DFT results

## OsReTi₂ [Fm3̄m], (221) surface
r2SCAN+rVV10 results
work function: 4.17 eV

## GaIn₄Hf₂ [P4/mbm], (210) surface
r²SCAN results
work function: 4.18 eV

## Ni5Si [Cmmm], (131) surface
r²SCAN results
work function: 5.00 eV

## Ga₃CuHf₃ [Cmcm], (130) surface
r²SCAN results
work function: 4.29 eV

## beta-brass (ZnCu) [Pm3̄m], (211) surface
r2SCAN+rVV10 results
work function: 4.52 eV

## Pt₃Hf₂ [I4/mmm], (116) surface
r2SCAN+rVV10 results
work function: 3.90 eV

## W₂B (ditungsten boride) [I4/mcm], (103) surface
RPBE results
work function: 4.51 eV

## Pd₃Gd [Pm3̄m], (221) surface
r²SCAN results
work function: 3.81 eV